Computed values

A neutral As vacancy in La2PAs (P4/mmm) (32-atom cell, from the pure elements) was studied in vdW-DF2 (remark: doubtful: it includes the strain energy of another functional's geometry), where its formation energy equals 3.04 eV.

Within DFT-LDA, a neutral oxygen vacancy (V_{O}) in CdTiTeO6 (P312) (supercell size: 27 atoms, reference: pure elements) (remark: doubtful: it includes the strain energy of another functional's geometry) is found to have a formation energy of 2.91 eV.

Within optPBE-vdW, a neutral interstitial helium atom (He_{i}) in MgLaCu2Ga2 (C2/m) (supercell size: 24 atoms, reference: pure elements) (remark: doubtful: it includes the strain energy of another functional's geometry) is found to have a formation energy of 1.25 eV.

A neutral hafnium self-interstitial (Hf_{i}) in Hf3Pd4Bi2Sb2 (Fmm2) (supercell size: 33 atoms, reference: pure elements) was studied in r²SCAN, where its formation energy equals 1.00 eV.

Within HSE, neutral manganese on the germanium site (Mn_{Ge}) (site 1 of 3) in La2Cu3MnGe4 (P-4m2) (supercell size: 30 atoms, reference: pure elements) (remark: doubtful: it includes the strain energy of another functional's geometry) is found to have a formation energy of 0.67 eV.

Within MACE-MPA-0 (machine-learned potential), a neutral Rh vacancy in RhPd3 (Pm-3m) (32-atom cell, Rh-rich) is found to have a formation energy of 0.82 eV.

A neutral Ni vacancy (site 1 of 5) in MoNi14Ga (P4/mmm) (32-atom cell, from the pure elements) was studied in GAM (remark: doubtful: it includes the strain energy of another functional's geometry), where its formation energy equals 1.91 eV.

Within PET-OMat-S (machine-learned potential), a neutral tantalum vacancy (V_{Ta}) (site 1 of 3) in Ta5WMo6 (Immm) (supercell size: 24 atoms, reference: pure elements) is found to have a formation energy of 4.35 eV.

Within GGA-PBEsol, neutral calcium on the tin site (Ca_{Sn}) (site 3 of 3) in Ca2IrSn8 (P4/mmm) (supercell size: 33 atoms, reference: pure elements) is found to have a formation energy of -0.70 eV.

Within HSE, neutral cadmium on the zinc site (Cd_{Zn}) in CdZn2STe2 (C222) (supercell size: 24 atoms, reference: pure elements) (remark: doubtful: it includes the strain energy of another functional's geometry) is found to have a formation energy of 0.02 eV.

Within PET-OMat-S (machine-learned potential), a neutral silicon vacancy (V_{Si}) in Sr2CaPt7Si2 (C2/m) (supercell size: 36 atoms, reference: pure elements) is found to have a formation energy of 1.62 eV.

Within r²SCAN, neutral magnesium on the tin site (Mg_{Sn}) in MgLaSn (P4/nmm) (supercell size: 24 atoms, reference: pure elements) is found to have a formation energy of 2.14 eV.

A neutral Ga interstitial in InGa6AlN8 (F-43m) (32-atom cell, from the pure elements) was studied in GGA-PBEsol, where its formation energy equals 7.84 eV.

Within r2SCAN+D3(BJ), a neutral platinum vacancy (V_{Pt}) (site 2 of 2) in Rb2Pt3S4 (Fmmm) (supercell size: 36 atoms, reference: pure elements) is found to have a formation energy of 1.94 eV.

Within r²SCAN, a neutral H interstitial in Cu2Cr3SbSe8 (R-3m) (28-atom cell, from the pure elements) (remark: doubtful: it includes the strain energy of another functional's geometry) is found to have a formation energy of 0.88 eV.

Within r²SCAN, a neutral lanthanum vacancy (V_{La}) in LaPt3Al2 (Cmcm) (supercell size: 24 atoms, reference: pure elements) is found to have a formation energy of 4.84 eV.

A neutral indium vacancy (V_{In}) (site 4 of 6) in In6AlSb7 (P1) (supercell size: 28 atoms, reference: pure elements) was studied in r²SCAN (remark: doubtful), where its formation energy equals 2.81 eV.

Neutral magnesium on the zinc site (Mg_{Zn}) (site 1 of 2) in MgCdZn4O6 (P3) (supercell size: 36 atoms, reference: pure elements) was studied in TM (remark: doubtful: it includes the strain energy of another functional's geometry), where its formation energy equals -2.58 eV.

Within HSE, a neutral oxygen vacancy (V_{O}) (next to 2 Cd and 4 Mg) in ordered Mg0.5Cd0.5O (Pmmn) (supercell size: 32 atoms, reference: pure elements) is found to have a formation energy of 4.39 eV.

A neutral H interstitial in monoclinic FeNbO4 (P2/c) (24-atom cell, from the pure elements) was studied in r²SCAN, where its formation energy equals -0.35 eV.

Within rev-vdW-DF2, a neutral Se vacancy (site 3 of 5) in Hf4SnSe10 (C2/m) (30-atom cell, from the pure elements) (remark: doubtful: it includes the strain energy of another functional's geometry) is found to have a formation energy of 2.66 eV.

A neutral copper vacancy (V_{Cu}) in CuTiGe (P63mc) (supercell size: 36 atoms, reference: pure elements) was studied in r2SCAN+SOC (remark: doubtful: it includes the strain energy of another functional's geometry), where its formation energy equals 0.19 eV.

A neutral Bi vacancy in YAg9Bi2 (P-1) (36-atom cell, from the pure elements) was studied in r2SCAN+SOC (remark: doubtful: it includes the strain energy of another functional's geometry), where its formation energy equals 0.90 eV.

Within HSE, a neutral carbon vacancy (V_{C}) (site 1 of 4) in MoSi3C4 (P1) (supercell size: 32 atoms, reference: pure elements) (remark: doubtful: it includes the strain energy of another functional's geometry) is found to have a formation energy of 2.79 eV.